First-principles data

CuAl2PS2 (space group I-4m2)
functional: TASK
reciprocal of the direction-averaged inverse hole effective mass: 0.972 m_0